First-principles data

[PET-MAD, by classical dynamics] ScAgSe2 (space group #160), element: Ag, temperature: 400, vacancies: 2 (remark: the mean slope of a curved Arrhenius plot, from simulated cells that differ widely): Arrhenius activation energy of silver diffusivity with 2% of silver sites unoccupied from MD simulations using a foundation potential = -0.09 eV